| formula | symmetry | method | enthalpy of formation [eV atom⁻¹] |
|---|---|---|---|
| Li6CdTe4 | Fd-3m | r²SCAN+rVV10 | -1.0 |
| CaMn₂O₄ | Pnma, No. 62 | r²SCAN+U | -2.4 |
| In₄Nb₇Mo₅O₂₄ | Pm, No. 6 | r2SCAN meta-GGA | -2.2 |
| Sr₂Ti₆O₁₃ | C2/m, No. 12 | r²SCAN+U | -3.3 |
| CdGa₃₅N₃₆ | P3m1, No. 156 | r2SCAN meta-GGA | -0.6 |
| CaLa₃Ga₄ | Pmmn, No. 59 | r²SCAN+rVV10 | -0.6 |
| Zn(OH)Cl | Pbca, No. 61 | r2SCAN meta-GGA | -1.4 |
| Ba₃BiO₅ | C2, No. 5 | r²SCAN+rVV10 | -2.4 |